Calculated properties

formula, symmetry, system, functional, remark, Cd–Te nearest-neighbour bond length for charge -1 [Å], cadmium displacement from the lattice site in the -1 charge state [Å]
α-GeTe, "R3m, No. 160", Cd_Ge, HSE06, this charge state isn't settled, 2.96, 0.04